DFT results

With r²SCAN+rVV10, we obtain for a Pca2_1 ZrO2 (100) slab in vacuum (6 cation layers) (c is the polar axis, 1×2 cell, bare, 2 Ga substituting Zr plus 1 missing O per 51 Å² cell, in the film's middle layers) (remark: not checked against measurements; the doped film is only metastable) a solution energy (taking up β-Ga2O3 and giving off monoclinic ZrO2) of 1.060 eV per Ga and a magnitude of the change on doping in the vacuum-level step of 0.67 eV.